orthorhombic Ge2 N2 O1 in Cmc2₁ was studied in DFT-r2SCAN, where its Hill shear modulus equals 65.18 GPa, its E_VRH equals 155.9 GPa, its polycrystalline Poisson's ratio ν (Hill average) equals 0.196, its polycrystalline P-wave velocity equals 6.163 km/s and its S-wave velocity of the polycrystalline material equals 3.790 km/s.

Within SevenNet-0+D3(BJ) (machine-learned potential), rhombohedral Br1 H1 Te1 Zr1 in R3m is found to have a Hill shear modulus of 14.86 GPa, an E_VRH of 38.97 GPa, a stiffness matrix element C11 of 68.13 GPa, a stiffness matrix element C12 of 26.89 GPa, a stiffness matrix element C13 of 19.08 GPa and a stiffness matrix element C33 of 49.14 GPa.

monoclinic hafnium zirconium tantalum nitride HfZr₂TaN₄ in P2/m was studied in PET-OMat-S (machine-learned potential), where its Hill shear modulus equals 119.8 GPa, its E_VRH equals 312.0 GPa, its polycrystalline Poisson's ratio ν (Hill average) equals 0.302, its polycrystalline P-wave velocity equals 6.295 km/s, its S-wave velocity of the polycrystalline material equals 3.351 km/s and its Debye temperature from elastic constants equals 492.0 K.

Within PET-OMat-S (machine-learned potential), NiPt2Pd in P4/mmm is found to have a Hill shear modulus of 68.23 GPa, an E_VRH of 184.5 GPa, a stiffness matrix element C11 of 325.2 GPa, a stiffness matrix element C12 of 141.1 GPa, a stiffness matrix element C13 of 174.7 GPa and a stiffness matrix element C33 of 249.0 GPa.

Within MACE-MPA-0 (machine-learned potential), Cd2PtO4 in Pbam is found to have a Hill shear modulus of 38.07 GPa, an E_VRH of 102.7 GPa, a polycrystalline Poisson's ratio ν (Hill average) of 0.348, a polycrystalline P-wave velocity of 4.288 km/s, a S-wave velocity of the polycrystalline material of 2.068 km/s and a Debye temperature from elastic constants of 295.2 K.

cubic AuInSn intermetallic in F4̄3m was studied in PET-OMAD-S (machine-learned potential), where its Hill shear modulus equals 7.18 GPa, its E_VRH equals 20.81 GPa, its stiffness matrix element C11 equals 81.30 GPa, its stiffness matrix element C12 equals 60.37 GPa, its stiffness matrix element C44 equals 5.56 GPa and its polycrystalline Poisson's ratio ν (Hill average) equals 0.449.

Within DFT-PBEsol, InAl5N6 in R3 is found to have a Hill shear modulus of 104.8 GPa, an E_VRH of 265.2 GPa, a stiffness matrix element C11 of 344.4 GPa, a stiffness matrix element C12 of 129.8 GPa and a stiffness matrix element C13 of 103.9 GPa.

trigonal ordered Sc₀.₂₅In₀.₃₇₅Ga₀.₃₇₅N in P3m1 was studied in PET-OMAD-S (machine-learned potential), where its Hill shear modulus equals 59.61 GPa, its E_VRH equals 157.6 GPa, its stiffness matrix element C11 equals 231.9 GPa, its stiffness matrix element C12 equals 109.4 GPa, its stiffness matrix element C13 equals 100.0 GPa and its stiffness matrix element C33 equals 247.8 GPa.

Within PET-OMat-S (machine-learned potential), orthorhombic NbRuIrCo intermetallic in Pmmm is found to have a Hill shear modulus of 139.1 GPa, an E_VRH of 353.4 GPa, a polycrystalline Poisson's ratio ν (Hill average) of 0.270, a polycrystalline P-wave velocity of 5.801 km/s, a S-wave velocity of the polycrystalline material of 3.256 km/s and a Debye temperature from elastic constants of 446.8 K.

Within DFT-PBEsol, monoclinic ordered Cs₀.₅Rb₀.₅AuIF₂ in Cm is found to have a Hill shear modulus of 2.48 GPa, an E_VRH of 6.63 GPa, a polycrystalline Poisson's ratio ν (Hill average) of 0.336, a polycrystalline P-wave velocity of 1.382 km/s, a S-wave velocity of the polycrystalline material of 0.687 km/s and a Debye temperature from elastic constants of 74.06 K.

ZrTaWMo in Pm was studied in EAM (force field), where its Hill shear modulus equals 85.66 GPa, its E_VRH equals 226.1 GPa, its polycrystalline Poisson's ratio ν (Hill average) equals 0.320, its polycrystalline P-wave velocity equals 4.991 km/s, its S-wave velocity of the polycrystalline material equals 2.569 km/s and its Debye temperature from elastic constants equals 328.9 K.

tetragonal zinc hafnium nitride ZnHfN₂ in I4̄2d was studied in PET-MAD-S 1.6 (machine-learned potential), where its Hill shear modulus equals 54.10 GPa, its E_VRH equals 144.7 GPa, its stiffness matrix element C11 equals 179.1 GPa, its stiffness matrix element C12 equals 128.1 GPa, its stiffness matrix element C13 equals 127.7 GPa and its stiffness matrix element C33 equals 215.9 GPa.

Li2ScBS4 in I-4 was studied in MACE-MPA-0+D3(BJ) (machine-learned potential), where its Hill shear modulus equals 16.13 GPa, its E_VRH equals 44.02 GPa, its stiffness matrix element C11 equals 72.54 GPa, its stiffness matrix element C12 equals 36.77 GPa, its stiffness matrix element C13 equals 50.80 GPa and its stiffness matrix element C33 equals 69.15 GPa.

AgAuCdGeTe4 in I-4 was studied in SevenNet-l3i5 (machine-learned potential), where its Hill shear modulus equals 10.36 GPa, its E_VRH equals 28.49 GPa, its stiffness matrix element C11 equals 47.05 GPa, its stiffness matrix element C12 equals 33.44 GPa, its stiffness matrix element C13 equals 33.64 GPa and its stiffness matrix element C33 equals 45.09 GPa.

Within PET-OMat-S (machine-learned potential), orthorhombic TaMo₄W intermetallic in Amm2 is found to have a Hill shear modulus of 108.3 GPa, an E_VRH of 283.8 GPa, a frequency of the highest optical mode at Γ in the computed cell of 244.3 1/cm, an enthalpy of mixing ΔH_mix from the Cmmm end members Ta₅W and Mo₅W of -81.51 meV atom⁻¹, a polycrystalline Poisson's ratio ν (Hill average) of 0.311 and a polycrystalline P-wave velocity of 5.553 km/s.

Within PET-MAD-S 1.6 (machine-learned potential), orthorhombic Be3 Mg2 S4 Se1 in Imm2 is found to have a Hill shear modulus of 37.13 GPa, an E_VRH of 95.42 GPa, a polycrystalline Poisson's ratio ν (Hill average) of 0.285, a polycrystalline P-wave velocity of 6.889 km/s, a S-wave velocity of the polycrystalline material of 3.778 km/s and a Debye temperature from elastic constants of 478.0 K.

Within DFT-PBEsol, monoclinic Ge1 Na2 Se1 Te1 in P2₁/m is found to have a Hill shear modulus of 8.29 GPa, an E_VRH of 21.87 GPa, a polycrystalline Poisson's ratio ν (Hill average) of 0.318, a polycrystalline P-wave velocity of 2.878 km/s and a S-wave velocity of the polycrystalline material of 1.487 km/s.

Within PET-OMat-S+D3(BJ) (machine-learned potential), monoclinic ordered GaTe₀.₂₅Se₀.₂₅S₀.₅ in Cm is found to have a Hill shear modulus of 17.27 GPa, an E_VRH of 43.31 GPa, a frequency of the highest optical mode at Γ in the computed cell of 327.4 1/cm, an enthalpy of mixing ΔH_mix from the C2/m end members Ga₂SeS and Ga₂TeS of 8.33 meV atom⁻¹ and a polycrystalline Poisson's ratio ν (Hill average) of 0.254.

InPOS3 in P1 was studied in MACE-MPA-0 (machine-learned potential), where its Hill shear modulus equals 10.08 GPa, its E_VRH equals 25.57 GPa, its polycrystalline Poisson's ratio ν (Hill average) equals 0.268, its polycrystalline P-wave velocity equals 3.282 km/s, its S-wave velocity of the polycrystalline material equals 1.849 km/s and its Debye temperature from elastic constants equals 211.7 K.

Within MACE-MPA-0 (machine-learned potential), tetragonal ZrAgCd₂ intermetallic in P4/mmm is found to have a Hill shear modulus of 33.42 GPa, an E_VRH of 86.21 GPa, a stiffness matrix element C11 of 88.55 GPa, a stiffness matrix element C12 of 54.72 GPa, a stiffness matrix element C13 of 56.65 GPa and a stiffness matrix element C33 of 105.3 GPa.

Within PET-OMat-S (machine-learned potential), cubic As1 Ba2 O6 Y1 in Fm3̄m is found to have a Hill shear modulus of 82.47 GPa, an E_VRH of 205.7 GPa, a stiffness matrix element C11 of 245.2 GPa, a stiffness matrix element C12 of 80.95 GPa, a stiffness matrix element C44 of 82.70 GPa and a polycrystalline Poisson's ratio ν (Hill average) of 0.247.

Within SevenNet-0 (machine-learned potential), tetragonal barium gold silicide BaAuSi₃ in I4mm is found to have a Hill shear modulus of 15.68 GPa, an E_VRH of 44.04 GPa, a stiffness matrix element C11 of 93.45 GPa, a stiffness matrix element C12 of 68.13 GPa, a stiffness matrix element C13 of 64.93 GPa and a stiffness matrix element C33 of 108.2 GPa.

trigonal Hf₂TiIr₉ intermetallic in P3̄m1 was studied in PET-OMAD-S (machine-learned potential), where its Hill shear modulus equals 157.7 GPa, its E_VRH equals 398.3 GPa, its frequency of the highest optical mode at Γ in the computed cell equals 235.3 1/cm, its enthalpy of mixing ΔH_mix from the Pm3̄m end members TiIr₃ and HfIr₃ equals 7.914 meV atom⁻¹, its polycrystalline Poisson's ratio ν (Hill average) equals 0.263 and its polycrystalline P-wave velocity equals 4.949 km/s.

Within DFT-PBEsol, monoclinic potassium yttrium niobium oxide KY₂NbO₆ in C2/m is found to have a Hill shear modulus of 54.77 GPa, an E_VRH of 141.8 GPa, a polycrystalline Poisson's ratio ν (Hill average) of 0.294, a polycrystalline P-wave velocity of 6.176 km/s and a S-wave velocity of the polycrystalline material of 3.336 km/s.